{"formula": "NaAg2AuS2", "sg": "C2/m", "xc": "HSE12", "average volume per atom [Å3/atom]": 28.1}